Relaxed structures from a DFT study of an interstitial O2 molecule in amorphous Ga-Zn oxide (Ga:Zn = 5:1)

They can include metastable forms and reference structures, such as a clean host or a free molecule. Learned potentials proposed many of the starting structures, and made any amorphous part.

A periodic cell (Ga60O104Zn12, net moment 2 μB), relaxed in r2SCAN:
176
Lattice="12.8622 0 0 0 12.8622 0 0 0 12.8622" pbc="T T T"
Ga 4.376 1.558 0.044
O 2.638 2.163 0.145
O 12.26 6.549 0.146
O 9.584 8.319 0.12
O 10.536 1.119 0.32
O 7.784 1.113 0.535
O 2.096 5.695 0.452
O 6.672 8.297 0.453
Ga 2.537 9.847 0.531
O 7.998 5.586 0.591
O 4.925 5.891 0.58
O 1.069 8.72 0.82
Ga 8.191 7.334 0.932
Ga 9.85 9.966 1.013
O 5.682 11.031 1.003
O 0.431 0.302 1.107
O 3.817 8.597 1.057
O 2.8 11.494 1.302
O 10.52 4.694 1.414
O 0.364 3.885 1.489
Ga 3.51 5.468 1.621
Ga 11.58 0.656 1.748
Ga 12.225 5.449 1.687
O 4.546 0.99 1.843
Ga 6.645 9.675 1.764
O 8.309 10.508 1.853
Ga 7.465 1.763 2.205
Zn 12.732 8.489 2.315
O 10.956 9.323 2.34
Zn 4.53 11.95 2.251
O 3.279 3.774 2.438
Ga 1.599 12.424 2.416
O 6.162 3.056 2.489
O 10.754 12.093 2.472
Ga 1.487 3.172 2.719
O 8.418 7.805 2.679
Ga 10.313 3.454 2.775
Ga 4.503 2.455 2.939
O 8.543 3.134 2.925
O 0.544 10.973 2.881
O 12.754 6.616 3.012
Zn 4.046 8.254 3.025
O 11.4 1.984 3.054
O 1.744 1.441 3.227
O 6.008 5.883 3.175
O 3.328 6.38 3.239
O 5.894 8.835 3.207
Zn 8.951 11.828 3.187
O 7.606 0.328 3.343
Ga 7.165 4.388 3.523
Ga 11.666 10.851 3.612
Ga 9.562 8.727 3.876
Ga 6.957 7.397 3.988
O 5.26 11.705 4.087
O 2.512 12.044 4.105
O 1.088 4.215 4.241
O 3.17 9.497 4.214
O 10.806 4.4 4.288
O 12.743 9.17 4.3
O 8.152 5.692 4.426
Ga 1.492 10.221 4.395
O 9.952 10.505 4.38
Ga 2.077 5.769 4.49
O 4.207 1.894 4.72
Ga 4.921 5.574 4.704
O 10.592 7.424 4.743
Ga 2.687 0.86 4.767
Ga 6.675 12.584 4.814
Zn 11.293 1.246 4.909
Ga 12.464 7.405 4.941
O 5.928 3.997 4.957
O 12.096 12.293 5.019
Ga 9.803 5.793 5.068
O 8.069 8.502 5.072
Ga 12.372 4.185 5.245
Ga 4.365 10.523 5.178
O 1.479 7.27 5.264
O 5.42 7.159 5.431
O 9.633 0.65 5.652
O 3.384 5.102 5.664
O 7.768 11.448 5.76
Ga 5.491 2.607 6.027
O 6.529 1.052 6.116
O 12.335 2.582 6.109
O 12.382 5.772 6.08
Zn 9.871 11.631 6.054
Ga 7.336 9.722 6.197
O 1.685 0.9 6.3
O 5.519 9.584 6.307
O 1.225 10.61 6.265
Ga 0.481 12.328 6.346
O 3.764 11.476 6.695
Ga 8.331 1.275 6.764
O 8.089 3.059 6.867
O 9.971 5.532 6.912
O 7.067 5.578 6.94
Ga 4.769 7.91 7.034
O 3.037 8.619 7.039
Ga 1.488 7.61 7.119
O 12.497 8.032 7.073
Ga 0.908 2.307 7.242
O 10.647 10.298 7.175
O 7.344 6.706 7.258
Ga 3.424 4.896 7.524
O 4.779 3.311 7.573
Ga 11.414 6.58 7.634
Zn 12.467 10.037 7.663
Ga 2.534 10.291 7.698
Ga 9.198 4.109 7.758
O 2.082 3.599 7.885
O 7.888 9.232 7.894
O 12.787 12.132 8.05
O 4.662 6.198 8.102
O 1.979 6.214 8.189
Ga 4.911 11.726 8.151
O 8.831 0.428 8.356
Ga 9.638 9.416 8.363
O 4.53 0.526 8.735
O 10.111 7.651 8.741
O 10.347 3.11 8.82
O 5.109 8.571 8.848
O 1.149 9.438 8.762
O 6.533 11.233 8.764
O 0.666 1.773 8.988
Ga 4.908 2.271 9.112
O 12.139 5.734 9.123
O 8.434 5.098 9.177
O 3.542 10.851 9.215
Ga 6.683 9.44 9.399
Ga 9.865 1.455 9.453
Ga 0.128 0.004 9.735
Ga 1.875 2.991 9.717
Ga 1.022 6.025 9.735
Zn 8.056 12.03 9.668
O 6.603 2.474 9.841
Ga 5.365 6.837 9.782
Ga 8.816 6.828 9.789
O 9.482 10.509 9.86
Ga 7.125 4.221 10.092
Zn 11.112 4.488 10.051
O 7.246 7.708 10.092
Zn 3.427 0.14 10.32
O 3.491 2.391 10.274
O 11.34 0.773 10.364
Ga 3.968 9.451 10.452
O 12.588 11.126 10.545
Ga 0.742 9.454 10.592
O 1.413 4.498 10.664
O 5.819 5.298 10.684
O 1.624 0.047 10.932
O 1.134 7.476 10.887
O 8.868 1.258 11.027
O 5.626 10.065 11.03
Ga 10.907 10.588 11.008
O 4.303 7.671 11.13
O 11.747 8.908 11.234
O 9.882 6.197 11.26
O 2.411 9.83 11.51
O 7.627 11.96 11.592
O 10.733 3.706 11.697
O 7.982 3.793 11.725
O 4.708 0.063 11.833
Ga 7.274 2.041 11.751
Ga 11.37 2.009 11.814
O 0.276 2.346 11.888
Ga 10.967 7.488 12.055
Ga 5.929 11.536 12.115
Ga 1.335 0.978 12.481
O 5.704 2.748 12.518
Ga 9.056 12.857 12.488
Zn 1.41 3.89 12.583
Ga 9.423 4.724 12.581
O 10.186 11.269 12.586
Zn 6.236 4.684 12.724
Ga 1.185 7.15 12.702
Ga 4.99 7.646 12.848

A periodic cell (Ga60O104Zn12, net moment 2 μB), relaxed in HSE06:
176
Lattice="12.8622 0 0 0 12.8622 0 0 0 12.8622" pbc="T T T"
Ga 4.375 1.559 0.049
O 2.639 2.16 0.122
O 12.256 6.556 0.143
O 9.593 8.324 0.126
O 10.547 1.101 0.316
O 2.109 5.697 0.422
O 6.678 8.298 0.448
O 7.801 1.129 0.547
Ga 2.537 9.842 0.531
O 8.01 5.6 0.577
O 4.931 5.901 0.59
O 1.081 8.706 0.82
Ga 8.198 7.342 0.926
Ga 9.848 9.968 1.015
O 5.701 11.04 1
O 0.437 0.3 1.119
O 3.83 8.612 1.053
O 2.798 11.478 1.318
O 10.525 4.678 1.404
O 0.38 3.91 1.498
Ga 3.504 5.474 1.611
Ga 11.583 0.652 1.748
Ga 12.215 5.451 1.678
O 4.529 0.995 1.844
Ga 6.644 9.671 1.757
O 8.31 10.49 1.863
Ga 7.476 1.758 2.22
Zn 4.538 11.951 2.245
Zn 12.728 8.496 2.304
O 10.957 9.335 2.338
O 3.284 3.779 2.431
Ga 1.601 12.416 2.421
O 6.17 3.034 2.527
O 10.76 12.091 2.475
Ga 1.495 3.186 2.721
O 8.426 7.796 2.675
Ga 10.314 3.455 2.775
Ga 4.498 2.455 2.938
O 8.547 3.135 2.929
O 0.545 10.973 2.896
O 11.385 1.978 3.049
O 12.718 6.624 2.999
Zn 4.04 8.26 3.029
O 1.746 1.456 3.222
O 6.007 5.865 3.209
O 3.302 6.399 3.205
O 5.898 8.815 3.188
Zn 8.957 11.814 3.184
O 7.613 0.319 3.347
Ga 7.175 4.374 3.546
Ga 11.667 10.85 3.613
Ga 9.561 8.724 3.875
Ga 6.966 7.393 3.972
O 5.255 11.711 4.099
O 2.503 12.059 4.109
O 1.099 4.23 4.239
O 3.169 9.512 4.221
O 10.815 4.404 4.28
O 12.753 9.159 4.293
O 8.166 5.688 4.42
Ga 1.488 10.219 4.402
O 9.962 10.496 4.381
Ga 2.114 5.764 4.48
O 4.198 1.902 4.718
O 10.589 7.426 4.744
Ga 2.675 0.875 4.759
Ga 4.973 5.559 4.759
Ga 6.681 12.576 4.815
Zn 11.293 1.242 4.913
Ga 12.464 7.388 4.905
O 5.96 3.983 4.991
O 12.102 12.292 5.024
Ga 9.813 5.792 5.068
O 8.059 8.506 5.056
Ga 12.381 4.195 5.234
Ga 4.355 10.537 5.19
O 1.474 7.244 5.253
O 5.426 7.16 5.453
O 9.638 0.643 5.67
O 3.407 5.099 5.658
O 7.766 11.431 5.75
Ga 5.485 2.586 6.027
O 6.538 1.048 6.109
O 12.346 2.597 6.099
O 12.364 5.782 6.065
Zn 9.867 11.617 6.053
Ga 7.323 9.712 6.19
O 1.678 0.907 6.29
O 5.508 9.581 6.3
O 1.224 10.611 6.266
Ga 0.488 12.327 6.348
O 3.756 11.461 6.717
Ga 8.335 1.274 6.768
O 8.107 3.051 6.879
O 9.975 5.529 6.91
O 7.063 5.575 6.964
Ga 4.755 7.914 7.038
O 3.019 8.603 7.046
Ga 1.479 7.582 7.096
O 12.507 8.026 7.082
Ga 0.905 2.307 7.238
O 10.644 10.305 7.201
O 7.359 6.689 7.25
Ga 3.425 4.891 7.522
O 4.777 3.29 7.569
Ga 11.412 6.586 7.629
Zn 12.469 10.032 7.653
Ga 2.523 10.273 7.707
Ga 9.207 4.109 7.76
O 2.088 3.595 7.868
O 7.885 9.229 7.884
O 12.798 12.144 8.049
O 4.65 6.193 8.108
O 1.971 6.201 8.18
Ga 4.894 11.711 8.175
O 8.818 0.441 8.37
Ga 9.628 9.412 8.367
O 10.103 7.65 8.736
O 4.542 0.512 8.758
O 10.35 3.106 8.812
O 5.106 8.559 8.845
O 1.138 9.46 8.775
O 6.525 11.213 8.754
O 0.669 1.785 8.982
Ga 4.917 2.261 9.109
O 12.137 5.741 9.117
O 8.438 5.093 9.18
O 3.539 10.826 9.219
Ga 6.676 9.425 9.387
Ga 9.859 1.461 9.457
Ga 0.119 0.011 9.733
Ga 1.883 3.001 9.695
Ga 1.017 6.029 9.728
Zn 8.043 12.019 9.654
Ga 5.361 6.835 9.783
Ga 8.818 6.823 9.788
O 6.598 2.481 9.854
O 9.474 10.499 9.865
Zn 11.13 4.468 10.033
Ga 7.128 4.22 10.095
O 7.246 7.703 10.077
Zn 3.417 0.173 10.339
O 3.49 2.395 10.252
O 11.341 0.793 10.357
Ga 3.969 9.453 10.465
O 1.4 4.492 10.644
Ga 0.736 9.469 10.595
O 12.573 11.136 10.553
O 5.825 5.301 10.678
O 1.607 0.065 10.933
O 1.125 7.474 10.881
O 8.886 1.29 11.043
O 5.627 10.071 11.026
Ga 10.898 10.589 11.01
O 4.317 7.679 11.134
O 11.748 8.918 11.241
O 9.879 6.214 11.262
O 2.406 9.824 11.516
O 7.606 12.016 11.577
O 10.723 3.711 11.685
O 7.974 3.805 11.729
O 4.693 0.059 11.849
Ga 11.354 2.014 11.816
Ga 7.282 2.051 11.764
O 0.253 2.35 11.922
Ga 10.969 7.495 12.053
Ga 5.925 11.541 12.109
Ga 9.054 0.008 12.482
Ga 1.32 0.986 12.485
O 5.709 2.742 12.53
Zn 1.413 3.89 12.573
Ga 9.424 4.734 12.57
O 10.156 11.266 12.579
Zn 6.232 4.694 12.711
Ga 1.181 7.146 12.692
Ga 4.994 7.65 12.853

A periodic cell (Ga60O104Zn12, charge -1, net moment 1 μB), relaxed in r2SCAN:
176
Lattice="12.8622 0 0 0 12.8622 0 0 0 12.8622" pbc="T T T"
Ga 4.996 7.677 0.035
O 9.637 8.345 0.026
Ga 4.427 1.576 0.076
O 12.313 6.59 0.137
O 2.683 2.152 0.165
O 10.578 1.097 0.266
O 2.177 5.679 0.329
O 6.724 8.321 0.386
O 7.805 1.131 0.5
O 8.018 5.572 0.643
Ga 2.614 9.839 0.57
O 5.003 5.938 0.681
Ga 8.254 7.345 0.783
O 1.136 8.711 0.793
Ga 9.88 9.947 0.976
O 5.73 11.083 1.016
O 0.469 0.298 1.095
O 3.928 8.679 1.131
O 2.834 11.526 1.292
O 10.562 4.665 1.405
O 0.432 3.914 1.486
Ga 3.509 5.493 1.6
Ga 12.247 5.451 1.636
Ga 11.61 0.648 1.704
Ga 6.657 9.68 1.715
O 8.344 10.482 1.831
O 4.624 1.017 1.877
Ga 7.481 1.74 2.18
Zn 12.789 8.469 2.259
O 11.022 9.337 2.296
Zn 4.544 11.961 2.273
O 6.212 3.091 2.428
O 3.33 3.792 2.44
O 10.783 12.097 2.449
Ga 1.64 12.448 2.417
O 8.579 7.79 2.55
Ga 1.543 3.199 2.725
Ga 10.355 3.431 2.757
O 8.596 3.066 2.917
O 0.589 10.997 2.896
O 11.451 1.966 3.018
Ga 4.567 2.501 2.971
O 12.701 6.616 2.972
O 3.131 6.478 3.077
Zn 8.98 11.81 3.141
O 1.776 1.46 3.226
O 6.021 8.765 3.162
O 7.623 0.302 3.322
Zn 4.198 8.089 3.347
O 6.024 5.88 3.392
Ga 7.228 4.342 3.497
Ga 11.709 10.856 3.567
Ga 7.171 7.342 3.751
Ga 9.664 8.712 3.816
O 5.309 11.661 4.085
O 2.575 12.065 4.089
O 8.313 5.657 4.246
O 3.218 9.527 4.223
O 1.197 4.221 4.277
O 10.883 4.35 4.272
O 12.839 9.114 4.255
O 10.009 10.483 4.339
Ga 1.535 10.212 4.39
Ga 2.345 5.704 4.53
O 4.265 1.882 4.733
O 10.659 7.434 4.724
Ga 2.728 0.878 4.761
Ga 12.551 7.323 4.826
Ga 6.731 12.522 4.805
Zn 11.313 1.261 4.877
O 6.079 3.852 4.952
Ga 9.912 5.777 5.025
O 8.12 8.419 4.996
O 12.097 12.302 5.002
Ga 12.46 4.181 5.225
Ga 5.316 5.557 5.158
Ga 4.374 10.55 5.213
O 1.53 7.126 5.287
O 4.886 7.302 5.356
O 9.643 0.65 5.603
O 3.577 4.944 5.691
O 7.83 11.352 5.709
O 12.297 5.776 6.042
Zn 9.912 11.637 5.985
Ga 5.572 2.534 6.074
O 12.368 2.58 6.097
Ga 7.357 9.625 6.127
O 6.548 0.934 6.153
O 1.234 10.642 6.247
O 1.71 0.897 6.285
O 5.548 9.608 6.334
Ga 0.479 12.345 6.332
O 6.893 5.709 6.589
Ga 8.356 1.242 6.749
O 3.78 11.509 6.716
O 8.035 3.011 6.783
O 9.875 5.582 6.877
O 7.013 6.902 7.127
Ga 1.496 7.589 7.092
Ga 4.69 7.966 7.067
O 12.542 8.04 7.097
O 2.965 8.692 7.068
O 10.688 10.344 7.133
Ga 0.933 2.294 7.236
O 4.835 3.306 7.579
Ga 3.425 4.881 7.554
Ga 11.395 6.607 7.594
Zn 12.497 10.022 7.626
Ga 9.059 4.141 7.676
Ga 2.51 10.361 7.739
O 2.107 3.575 7.883
O 7.917 9.152 7.875
O 12.804 12.147 8.041
O 1.958 6.184 8.164
O 4.617 6.216 8.154
Ga 4.942 11.761 8.153
O 8.87 0.45 8.346
Ga 9.681 9.511 8.342
O 10.028 7.683 8.54
Ga 8.277 7.063 8.643
O 6.584 11.23 8.723
O 4.639 0.558 8.771
O 10.189 3.233 8.836
O 1.141 9.546 8.806
O 4.955 8.663 8.873
O 0.68 1.767 8.977
O 8.261 5.218 8.986
Ga 4.947 2.317 9.145
O 12.091 5.765 9.094
O 3.54 10.96 9.242
Ga 9.848 1.543 9.448
Ga 6.582 9.479 9.402
Ga 0.134 0.013 9.729
Ga 1.871 2.988 9.724
Ga 0.969 6.021 9.703
Zn 8.075 12.077 9.678
O 6.635 2.58 9.845
Ga 5.286 6.861 9.828
O 9.512 10.568 9.83
O 7.109 7.713 9.921
Ga 7.132 4.356 10.113
Zn 10.86 4.7 10.09
Zn 3.467 0.14 10.314
O 11.339 0.821 10.309
O 3.498 2.402 10.269
Ga 3.93 9.493 10.46
O 1.417 4.511 10.633
Ga 0.741 9.489 10.616
O 12.593 11.18 10.603
O 5.77 5.334 10.753
O 1.147 7.487 10.842
O 1.656 0.06 10.911
O 8.82 1.222 10.979
O 5.598 10.117 11.021
Ga 10.918 10.595 11.004
O 4.285 7.714 11.186
O 11.755 8.905 11.159
O 9.978 6.074 11.334
O 2.41 9.859 11.534
O 7.666 11.897 11.6
Ga 7.298 2.109 11.717
O 10.727 3.643 11.672
O 8.02 3.847 11.688
O 4.748 0.098 11.84
Ga 11.437 2.013 11.775
O 0.344 2.338 11.876
Ga 10.986 7.441 11.946
Ga 5.952 11.566 12.122
Ga 9.071 0.002 12.462
Ga 1.394 0.965 12.476
O 5.733 2.78 12.518
Zn 1.45 3.894 12.556
Ga 9.476 4.735 12.591
O 10.208 11.274 12.577
Ga 1.233 7.146 12.655
Zn 6.26 4.714 12.752

A periodic cell (Ga60O104Zn12, charge -1, net moment 1 μB), relaxed in HSE06:
176
Lattice="12.8622 0 0 0 12.8622 0 0 0 12.8622" pbc="T T T"
Ga 4.999 7.677 0.036
O 9.645 8.348 0.026
Ga 4.428 1.576 0.071
O 2.686 2.15 0.14
O 12.313 6.597 0.142
O 10.591 1.076 0.259
O 2.182 5.687 0.323
O 6.728 8.318 0.383
O 7.824 1.147 0.511
O 8.028 5.586 0.622
Ga 2.615 9.832 0.569
O 5 5.941 0.68
Ga 8.26 7.353 0.776
O 1.145 8.703 0.795
Ga 9.877 9.947 0.977
O 5.746 11.082 1.012
O 0.475 0.296 1.105
O 3.935 8.686 1.116
O 2.833 11.508 1.306
O 10.568 4.657 1.401
O 0.444 3.931 1.493
Ga 3.506 5.497 1.595
Ga 12.244 5.452 1.632
Ga 11.613 0.646 1.704
Ga 6.655 9.67 1.711
O 8.343 10.464 1.838
O 4.607 1.017 1.868
Ga 7.496 1.737 2.195
Zn 12.787 8.473 2.256
O 11.023 9.347 2.294
Zn 4.554 11.959 2.265
O 3.332 3.791 2.427
Ga 1.643 12.438 2.419
O 6.219 3.066 2.472
O 8.593 7.787 2.541
O 10.789 12.097 2.451
Ga 1.547 3.208 2.725
Ga 10.355 3.436 2.76
O 8.6 3.067 2.925
O 0.59 10.997 2.912
O 11.435 1.962 3.013
Ga 4.559 2.494 2.958
O 12.693 6.618 2.964
O 3.144 6.467 3.083
O 6.03 8.74 3.149
Zn 8.984 11.797 3.134
O 1.777 1.47 3.219
O 7.631 0.293 3.325
O 6.04 5.871 3.415
Zn 4.208 8.079 3.398
Ga 7.234 4.327 3.531
Ga 11.71 10.861 3.567
Ga 7.195 7.329 3.736
Ga 9.668 8.711 3.813
O 5.305 11.672 4.097
O 2.568 12.077 4.092
O 8.334 5.652 4.23
O 3.219 9.54 4.236
O 1.199 4.225 4.276
O 10.893 4.354 4.267
O 12.849 9.106 4.252
O 10.02 10.477 4.338
Ga 1.534 10.211 4.397
Ga 2.352 5.698 4.53
O 4.254 1.89 4.722
O 10.662 7.434 4.716
Ga 2.715 0.891 4.75
Ga 12.552 7.317 4.808
Ga 6.738 12.519 4.806
Zn 11.311 1.256 4.88
O 6.091 3.859 4.983
Ga 9.923 5.777 5.022
O 8.119 8.419 4.982
O 12.106 12.303 5.005
Ga 12.465 4.187 5.223
Ga 5.314 5.555 5.162
Ga 4.372 10.562 5.223
O 1.525 7.108 5.284
O 4.858 7.289 5.37
O 9.647 0.639 5.618
O 3.579 4.938 5.69
O 7.823 11.337 5.702
O 12.291 5.782 6.032
Zn 9.905 11.622 5.985
O 6.559 0.948 6.136
Ga 5.55 2.524 6.061
O 12.378 2.591 6.096
Ga 7.349 9.611 6.121
O 1.236 10.646 6.248
O 1.705 0.906 6.275
O 5.543 9.592 6.32
Ga 0.488 12.346 6.331
O 6.885 5.728 6.597
Ga 8.362 1.251 6.747
O 3.779 11.49 6.736
O 8.079 3.018 6.769
O 9.885 5.585 6.872
O 7.006 6.896 7.132
Ga 1.486 7.57 7.082
Ga 4.671 7.968 7.069
O 12.545 8.034 7.105
O 2.945 8.68 7.082
Ga 0.933 2.294 7.237
O 10.683 10.353 7.16
Ga 3.423 4.879 7.55
O 4.83 3.285 7.574
Ga 11.396 6.61 7.593
Zn 12.499 10.023 7.616
Ga 9.076 4.147 7.677
Ga 2.502 10.349 7.748
O 2.111 3.574 7.875
O 7.913 9.149 7.868
O 12.819 12.16 8.039
O 1.953 6.176 8.161
O 4.605 6.215 8.157
Ga 4.926 11.748 8.178
Ga 9.67 9.506 8.346
O 8.852 0.474 8.357
O 10.017 7.681 8.535
Ga 8.273 7.061 8.644
O 6.573 11.214 8.716
O 4.645 0.546 8.787
O 10.191 3.24 8.841
O 1.13 9.562 8.815
O 4.946 8.659 8.871
O 0.688 1.776 8.975
O 8.253 5.217 8.975
Ga 4.953 2.306 9.14
O 12.094 5.771 9.09
O 3.531 10.945 9.249
Ga 6.57 9.47 9.392
Ga 9.842 1.555 9.453
Ga 0.127 0.02 9.727
Ga 1.881 2.995 9.709
Ga 0.969 6.02 9.702
Zn 8.066 12.069 9.661
Ga 5.28 6.86 9.824
O 9.508 10.56 9.833
O 6.628 2.586 9.853
O 7.099 7.713 9.909
Ga 7.132 4.354 10.107
Zn 10.87 4.7 10.093
Zn 3.457 0.158 10.327
O 11.341 0.843 10.298
O 3.5 2.401 10.252
Ga 3.93 9.492 10.469
O 1.415 4.505 10.623
Ga 0.734 9.501 10.618
O 12.578 11.188 10.604
O 5.774 5.336 10.74
O 1.137 7.482 10.842
O 1.639 0.072 10.913
O 8.835 1.25 10.994
O 5.598 10.121 11.014
Ga 10.91 10.596 11.007
O 4.297 7.719 11.185
O 11.758 8.915 11.168
O 9.999 6.079 11.336
O 2.404 9.85 11.536
O 7.648 11.944 11.585
Ga 7.309 2.122 11.728
O 10.714 3.64 11.672
O 8.014 3.861 11.684
Ga 11.425 2.015 11.776
O 4.736 0.09 11.851
O 0.325 2.341 11.905
Ga 10.993 7.448 11.95
Ga 5.949 11.566 12.117
Ga 9.068 0.014 12.457
Ga 1.381 0.972 12.48
O 5.741 2.775 12.529
Zn 1.456 3.893 12.552
Ga 9.479 4.743 12.584
O 10.18 11.269 12.571
Zn 6.258 4.726 12.735
Ga 1.231 7.147 12.651

A periodic cell (Ga60O104Zn12, charge -2), relaxed in r2SCAN:
176
Lattice="12.8622 0 0 0 12.8622 0 0 0 12.8622" pbc="T T T"
O 9.653 8.363 0.001
Ga 4.438 1.587 0.14
O 12.325 6.581 0.133
Ga 4.998 7.694 0.051
O 2.684 2.145 0.194
O 10.58 1.106 0.251
O 2.204 5.679 0.313
O 6.731 8.338 0.387
O 7.801 1.133 0.496
Ga 2.619 9.852 0.577
O 8.039 5.581 0.652
O 5.021 5.959 0.716
Ga 8.266 7.36 0.749
O 1.145 8.706 0.787
Ga 9.879 9.955 0.975
O 0.471 0.295 1.103
O 3.946 8.719 1.127
O 5.741 11.1 1.051
O 2.834 11.55 1.293
O 10.595 4.611 1.363
O 0.475 3.919 1.507
Ga 12.262 5.437 1.634
Ga 3.517 5.5 1.612
Ga 11.61 0.649 1.691
Ga 6.657 9.681 1.738
O 8.345 10.509 1.82
O 4.678 1.055 1.938
Ga 7.477 1.737 2.178
O 6.247 3.148 2.332
Zn 12.805 8.46 2.256
O 11.043 9.352 2.283
Zn 4.54 11.985 2.292
O 10.779 12.102 2.439
Ga 1.649 12.471 2.437
O 3.38 3.797 2.457
O 8.61 7.848 2.502
Ga 1.596 3.212 2.749
Ga 10.366 3.411 2.746
O 8.616 3.026 2.931
O 0.601 11.008 2.9
O 11.46 1.947 3.017
O 12.684 6.614 2.961
Ga 4.656 2.557 3.064
O 3.097 6.493 3.065
Zn 8.979 11.812 3.148
O 1.788 1.466 3.248
O 6.049 8.744 3.181
O 7.618 0.307 3.337
Ga 7.248 4.364 3.442
O 6.048 5.909 3.439
Zn 4.241 8.032 3.461
Ga 11.723 10.872 3.554
Ga 7.247 7.324 3.72
Ga 9.704 8.718 3.799
O 8.429 5.651 4.045
O 5.311 11.627 4.086
O 2.585 12.073 4.098
O 10.935 4.337 4.235
O 0.003 9.101 4.242
O 3.225 9.53 4.211
O 1.243 4.238 4.296
O 10.04 10.489 4.334
Ga 1.549 10.209 4.387
Ga 2.441 5.709 4.578
O 10.683 7.435 4.714
Ga 2.792 0.887 4.768
O 4.333 1.859 4.769
O 6.073 3.792 4.84
Ga 12.574 7.312 4.823
Ga 6.722 12.492 4.807
Zn 11.336 1.263 4.884
Ga 9.944 5.763 4.977
O 8.175 8.407 4.965
O 12.11 12.302 5.006
Ga 12.498 4.181 5.216
Ga 5.404 5.564 5.244
Ga 4.388 10.515 5.225
O 1.534 7.095 5.305
O 4.679 7.246 5.352
O 9.663 0.664 5.637
O 3.63 4.869 5.71
O 7.846 11.312 5.678
O 12.259 5.77 6.03
Zn 9.92 11.627 5.982
O 12.401 2.577 6.089
Ga 7.37 9.571 6.108
O 6.547 0.853 6.192
Ga 5.798 2.595 6.168
O 1.249 10.63 6.247
O 1.742 0.886 6.283
O 5.565 9.55 6.301
Ga 0.51 12.339 6.325
O 6.79 5.683 6.536
O 3.804 11.483 6.727
Ga 8.34 1.176 6.772
O 7.831 2.938 6.82
O 9.83 5.513 6.807
O 6.84 7.039 7.098
Ga 1.508 7.582 7.104
Ga 4.76 7.901 7.086
O 12.54 8.026 7.097
O 2.992 8.665 7.1
O 10.689 10.345 7.148
Ga 0.964 2.279 7.229
O 4.869 3.3 7.604
Ga 8.847 4.191 7.605
Ga 3.452 4.852 7.564
Ga 11.347 6.597 7.564
Zn 12.503 10.009 7.608
Ga 2.532 10.332 7.745
O 2.133 3.55 7.892
O 7.902 9.2 7.883
O 12.812 12.152 8.03
O 1.901 6.141 8.147
O 4.544 6.21 8.239
Ga 4.931 11.776 8.179
Ga 9.679 9.486 8.341
O 8.868 0.424 8.365
O 9.941 7.641 8.44
Ga 8.114 7.117 8.489
O 4.639 0.564 8.82
O 10.014 3.255 8.76
O 1.136 9.548 8.805
O 6.567 11.244 8.755
O 4.935 8.686 8.898
O 0.677 1.77 8.974
O 8.192 5.274 8.964
O 12.034 5.766 9.08
Ga 4.939 2.328 9.171
O 3.522 10.975 9.258
Ga 9.809 1.577 9.447
Ga 6.561 9.493 9.432
Ga 0.125 0.02 9.717
Ga 1.864 2.993 9.727
Ga 0.92 6.008 9.687
Zn 8.078 12.056 9.7
O 9.511 10.545 9.833
O 6.632 2.607 9.856
Ga 5.281 6.877 9.856
O 7.099 7.742 9.937
Zn 10.732 4.713 10.005
Ga 7.116 4.393 10.129
O 11.325 0.857 10.276
O 3.487 2.418 10.291
Zn 3.466 0.149 10.356
Ga 3.918 9.497 10.468
O 1.382 4.507 10.633
Ga 0.736 9.49 10.611
O 12.582 11.192 10.598
O 5.77 5.362 10.806
O 1.131 7.476 10.83
O 1.643 0.073 10.917
O 8.794 1.214 10.975
Ga 10.914 10.592 11.002
O 11.759 8.903 11.142
O 5.572 10.136 11.051
O 4.27 7.724 11.211
O 9.975 6.078 11.341
O 2.391 9.865 11.538
O 10.688 3.631 11.588
O 7.668 11.876 11.621
Ga 7.286 2.122 11.714
O 8.014 3.858 11.695
Ga 11.437 2.026 11.756
O 4.744 0.109 11.888
O 0.339 2.343 11.903
Ga 11 7.436 11.939
Ga 5.948 11.572 12.154
Ga 9.065 0.005 12.464
Ga 1.395 0.967 12.49
O 5.718 2.788 12.502
Zn 1.463 3.896 12.561
Ga 9.486 4.729 12.582
Ga 1.248 7.142 12.642
O 10.216 11.283 12.574
Zn 6.26 4.715 12.784
